Simulation summary

- a single Ta adatom on bare NiSi(010), in the setting Pnma, whose b is the shortest axis: r2SCAN+rVV10 (remark: the adatom is only metastable, as it can enter the surface; a lower site may have been missed; the adatom is metastable, as it's lower once it enters or rearranges the surface; the thin slab distorts; the surface is metastable, as it has a lower form) distance to the nearest Si atom (at its lowest site) 2.50 Å, height above the clean surface's outermost atom (at its lowest site) 0.71 Å, Bader charge (at its lowest site) 0.99 e, magnitude of its Hirshfeld spin moment (at its lowest site) 0.00 μB